First-principles data

1. monoclinic Ti(CO<sub>3</sub>)<sub>2</sub> in No. 14, element: Ti: r2SCAN, initial state alone mean initial-state estimate of the Ti 2p3/2 binding energy 454.48 eV, range of the initial-state estimates of Ti 2p3/2 over the sites 0.00 eV